Simulation summary

TaZrHfSe6 in Cm
functional: DFT-LDA
remark: doubtful: it includes the strain energy of another functional's geometry
E_form: -1.2 eV per atom

PdPtSi2 in P21/m, neutral palladium monovacancy, vs. pure elements, 32 atoms/cell
functional: DFT (PBE)
energy of formation: 1.7 eV

Ga2AlAs2Sb in P3m1
functional: DFT-LDA
remark: doubtful: it includes the strain energy of another functional's geometry
E_form: -0.3 eV per atom

MoNbSi3C5 in Cm
functional: r²SCAN+rVV10
E_form: 0.2 eV per atom

copper in Fm-3m, (111)-oriented surface, 4.2 Å slab
functional: r2SCAN meta-GGA
electronic DOS in a window of about ±0.2 eV centered on the Fermi energy: 0.334 states/eV per atom

ordered Hf0.5Zr0.5SnSe4 in C2
functional: DFT (PBEsol)
density ρ: 5.227 g/cm3
average distance from each atom to its closest neighbor: 2.530 angstrom
lattice parameter a: 8.154 angstrom
unit cell dimension b: 10.88 angstrom
c-axis length: 8.156 angstrom
lattice angle β of the conventional cell: 90.01 °

Janus PtSSe, ultrathin sheet, 2 ML
functional: PBE+D3(BJ)
remark: doubtful
valence band maximum below the vacuum level: 5.7 eV

In7Al2Ni6 in R3
functional: PET-OMat-S (machine-learned potential)
E_form: -0.2 eV per atom

ordered Mg0.5Cd0.5S in P3m1, (11-20)-oriented surface, 4.0 Å slab
functional: DFT-LDA
average distance from each atom to its closest neighbor: 2.368 angstrom
z_max − z_min of the slab's atomic positions: 2.449 angstrom
minimum distance between any two atoms: 2.347 angstrom

Ga2InSb3 in I-4m2, (100)-oriented surface, 8.9 Å slab
functional: DFT (PBEsol)
specific surface energy: 0.5 J m-2

Ti4SiPd in P-6m2, (11-20)-oriented surface, 4.5 Å slab
functional: PW91
specific surface energy: 1.9 J m-2

ferruccite (sodium fluoroborate), (001)-oriented surface, 3.5 Å slab
functional: r2SCAN meta-GGA
average distance from each atom to its closest neighbor: 1.562 angstrom
z_max − z_min of the slab's atomic positions: 2.276 angstrom
minimum distance between any two atoms: 1.395 angstrom